α-cristobalite SiO2(101) with 4.9 single silanols per nm², band of the Si-O stretch of OH bonded to Al and Si (one mode per cell) at the reacting site before the step Al-O-H* + HfCl4 → Al-O-HfCl3* + HCl (earlier: AlMe3 monomer binds at O-H and loses Me as CH4, then H2O replaces the grafted group's Me with OH, releasing CH4 (twice)), 1.6 nm² cell | r2SCAN+rVV10 | average length of the stretching bonds 1.690 Å | Cartesian interatomic force constant along the bond 17.6 eV/Å²